Calculated properties

Calculations on platinum disulfide [P63/mmc, #194] with PBE+D3(BJ) yield a near-Fermi-level density of states (DOS, window half-width ≈ 0.2 eV) of 0.589 states/eV per atom and a total energy relative to the octahedrally coordinated 1T polytype of 556.2 meV atom⁻¹. Calculations on Ti2GaAl [P4/mmm] (+4.5% uniaxial strain along [110], other dimensions held) with DFT (PBE) yield a near-Fermi-level density of states (DOS, window half-width ≈ 0.2 eV) of 0.864 states/eV per atom, a mean carrier speed at the Fermi energy of 3.385 10⁵ m/s, a strain energy per atom of 16.73 meV atom⁻¹ and a uniaxial stress (tension positive) of 7.282 GPa. With LAK, we obtain for Ir2ZnGa2 [I4/mmm] a near-Fermi-level density of states (DOS, window half-width ≈ 0.2 eV) of 0.478 states/eV per atom. With BLYP, we obtain for MoGeSi [Fdd2, #43] a near-Fermi-level density of states (DOS, window half-width ≈ 0.2 eV) of 0.294 states/eV per atom. With DFT (PBEsol), we obtain for TaGe [P63/mmc, #194] (under 4 GPa pressure, NiAs-type starting geometry) a near-Fermi-level density of states (DOS, window half-width ≈ 0.2 eV) of 0.455 states/eV per atom, a mean carrier speed at the Fermi energy of 5.770 10⁵ m/s and an enthalpy relative to the zinc-blende phase of -1477 meV atom⁻¹. With PW91, we obtain for AuCu2AsSe4 [P-42m, #111] a near-Fermi-level density of states (DOS, window half-width ≈ 0.2 eV) of 0.634 states/eV per atom. Calculations on Heusler ZrCo2Sn with DFT (PBEsol) yield a near-Fermi-level density of states (DOS, window half-width ≈ 0.2 eV) of 0.327 states/eV per atom, a mean carrier speed at the Fermi energy of 3.410 10⁵ m/s, an electron spin polarization in an energy window around EF of 43.14 %, a VRH shear modulus G of 82.68 GPa, a polycrystalline Young's modulus (Hill) of 214.0 GPa and a C11 of 262.0 GPa. With MS2, we obtain for HfMoC [P3m1, #156] a near-Fermi-level density of states (DOS, window half-width ≈ 0.2 eV) of 0.560 states/eV per atom and a mean carrier speed at the Fermi energy of 2.106 10⁵ m/s.